[r2SCAN] orthorhombic MnPt2Al8 [#71]: N(EF) with SOC = 0.30 per eV per atom, SOC-corrected cohesive energy = 4.37 eV per atom
[r2SCAN] VCoB [Cmcm]: volume = 9.7 Å³/atom
[r2SCAN+rVV10] orthorhombic BaAgCuSe2 [#67]: bandgap pressure coefficient αP = -43.8 meV/GPa, calculated change in band gap per unit volumetric strain = 2.26 eV, calculated hydrostatic deformation potential of the lowest direct gap (dE/d ln V) = 1.55 eV, hydrostatic bulk modulus = 51.6 GPa
[r2SCAN] cubic Y3AlC [#221]: plasma energy ħω_p = 0.77 eV, r.m.s. Fermi speed = 2.49 ×10⁵ m/s, figure of merit ρ0λ = 220 ×10⁻¹⁶ Ω m²
[r2SCAN+U+rVV10] Rb2NaMnBr6 [Fm-3m]: Mn 3d partial density of states at the Fermi level per eV per Mn atom = 0.94, Br 4p partial density of states at the Fermi level per eV per Br atom = 0.55
[HSE06] triclinic C6H10NO5P [#2]: calculated energy gap = 4.85 eV
[r2SCAN] tetragonal Sr2Pd4GeSb3 [#115]: hyperbolic bandwidth = 0.00 eV, ⟨ε2^inter⟩ (800–2500 nm) = 30
[r2SCAN] orthorhombic Ru6ZnGa5 [#65]: NN Ru–Ga separation = 2.58 Å, NN Ru–Zn separation = 2.61 Å
[r2SCAN] tetragonal Ca5LaIn4 [#123]: E_form = -0.44 eV per atom
[r2SCAN] CaMg4Sn2 [P42/mnm]: Ca 3d partial density of states at the Fermi level per eV per Ca atom = 0.47, Sn 5s partial density of states at the Fermi level per eV per Sn atom = 0.032, Sn 5p partial density of states at the Fermi level per eV per Sn atom = 0.30
[r2SCAN] tetragonal Pd3S [#82]: real dielectric function ε1(633 nm) = -1.1, imaginary dielectric function ε2(633 nm) = 19
[r2SCAN] monoclinic Ba2MgZn2 [#15]: plasma energy ħω_p = 2.48 eV, r.m.s. Fermi speed = 2.77 ×10⁵ m/s, figure of merit ρ0λ = 24.5 ×10⁻¹⁶ Ω m², ωp,min = 2.22 eV, largest principal value of ωp = 2.79 eV, resistivity scaling figure of merit ρλ for the best axis = 19.7 ×10⁻¹⁶ Ω m²